Task: estimate the DFT-r2SCAN result for a neutral Mn vacancy defect (Vac(Mn)) in kieserite-type H2MnSeO5 (36-atom host supercell) (remark: not the ground state).
Answer: mean outward displacement of first-shell atoms from the defect site 0.139 Å and max. displacement of host atoms 0.381 Å

Task: estimate the DFT-PBEsol result for a neutral Fe vacancy defect (Vac(Fe)) (next to 3 Fe and 9 Pt) in Pt13Fe3 (Amm2, orthorhombic) (32-atom host supercell).
Answer: mean outward displacement of first-shell atoms from the defect site -0.018 Å and max. displacement of host atoms 0.061 Å

Q: What does DFT-HSE06 give for neutral antisite N on the Al sublattice (N(Al)) (site 1 of 4) in Al4GaN5 (Cm, monoclinic) (50-atom host supercell)?
A: The mean outward displacement of first-shell atoms from the defect site is -0.002 Å and the max. displacement of host atoms is 0.284 Å.

Task: estimate the DFT-r2SCAN result for a neutral Sr vacancy in NaSr4B3N6 (Im-3m) (28-atom cell).
Answer: mean outward displacement of first-shell atoms from the defect site 0.221 Å and max. displacement of host atoms 0.221 Å

Task: estimate the DFT-HSE06 result for a neutral Zr vacancy defect (Vac(Zr)) in ZrCs2Se3 (Cmcm, orthorhombic) (24-atom host supercell).
Answer: mean outward displacement of first-shell atoms from the defect site -0.262 Å and max. displacement of host atoms 1.466 Å

Q: What does DFT-r2SCAN give for a neutral Ge vacancy in Hf2TaGe2 (P4/mbm) (30-atom cell)?
A: The mean outward displacement of first-shell atoms from the defect site is -0.037 Å and the max. displacement of host atoms is 0.107 Å.

Q: What does DFT-r2SCAN give for a neutral P vacancy (next to 3 Al and 1 Ga) in GaAl2N2P (P1) (24-atom cell)?
A: The mean outward displacement of first-shell atoms from the defect site is -0.210 Å and the max. displacement of host atoms is 0.308 Å.

Q: What does DFT-r2SCAN give for a neutral Ba vacancy defect (Vac(Ba)) (site 1 of 2) in BiFe2Ba3O9 (P-3m1, trigonal) (30-atom host supercell) (remark: doubtful: the cell, or its vacuum, may be too small for this result)?
A: The mean outward displacement of first-shell atoms from the defect site is 0.017 Å.

Task: estimate the r2SCAN+rVV10 result for a neutral Mo vacancy (site 3 of 3) in TiMo3Te8 (Pmm2) (24-atom cell).
Answer: mean outward displacement of first-shell atoms from the defect site 0.067 Å and max. displacement of host atoms 0.230 Å

Task: estimate the DFT-r2SCAN result for a neutral C vacancy (4-fold site) in GeSi4C4Sn (Cm) (30-atom cell).
Answer: mean outward displacement of first-shell atoms from the defect site -0.043 Å and max. displacement of host atoms 0.370 Å

Task: estimate the DFT-r2SCAN result for a neutral Ba vacancy in BaMgPdZn (R3m) (32-atom cell).
Answer: mean outward displacement of first-shell atoms from the defect site -0.011 Å and max. displacement of host atoms 0.449 Å

Q: What does DFT-r2SCAN give for a neutral Ni vacancy defect (Vac(Ni)) (14-fold site) in Sn2Ni3Au2 (R-3m, rhombohedral) (28-atom host supercell)?
A: The mean outward displacement of first-shell atoms from the defect site is -0.008 Å and the max. displacement of host atoms is 0.112 Å.